Calculated properties

formula; symmetry; functional; calculated band gap Eg [eV]
Au1 Ga1 Te2; #115; HSE; 0.0